Computed values

In the lab, unstrained GaAs (cubic, F-43m) shows a density of 5.32 g/cm³ (298 K). When zinc-blende GaAs (F-43m) (+2% biaxial strain in the (001) plane) is calculated with DFT (PBE), the crystallographic density D<sub>x</sub> is 4.897 g cm⁻³, the average nearest-neighbor distance is 2.517 Å, the smallest first-neighbour distance of arsenic is 2.517 Å, the longest As bond length in the first coordination shell is 2.517 Å and the ε<sub>zz</sub> (z normal to the (001) plane) is -1.731 %.
In experiments on Ta2O5 (orthorhombic), the density is 8 g/cm³. We ran PBE+D3(BJ) on Ta2O5 (P21/m) and found that its crystallographic density D<sub>x</sub> is 8.316 g cm⁻³, its average nearest-neighbor distance is 1.859 Å, its a-axis lattice constant is 6.703 Å, its lattice parameter b is 3.814 Å and its avg. 1NN shell distance (Ta site) is 1.886 Å.
We ran DFT (PBE) on Au3CuI4 (R-3m) and found that its crystallographic density D<sub>x</sub> is 9.067 g cm⁻³, its average nearest-neighbor distance is 2.948 Å, its a-axis lattice constant is 4.202 Å, its c-axis lattice parameter is 41.75 Å and its average distance from the Au site to its 6 nearest neighbors is 3.020 Å.
Measurements on AlSb (F-43m) find a density of 4.26 g/cm³ (cubic, 298 K) and a = 6.135 Å (zinc blende). We ran DFT (PBE) on zinc-blende aluminum antimonide and found that its crystallographic density D<sub>x</sub> is 4.097 g cm⁻³, its average nearest-neighbor distance is 2.695 Å, its a-axis lattice constant is 6.224 Å and its average distance from the Al site to its 4 nearest neighbors is 2.695 Å.